DFT results

| crystal | symmetry | system | method | specific surface energy [J/m2] |
|---|---|---|---|---|
| FeCoAl3 | P3m1, #156 | (10-11) surface plane | r²SCAN | 1.80 |
| Mn3Ir | I4/mmm, #139 | (116) surface plane | r²SCAN | 2.02 |
| InNb6Te3Se5 | P-6 | (11-20) surface | r²SCAN | 0.75 |
| Cu4FeS4 | I-42m | (001) surface | r²SCAN | 0.39 |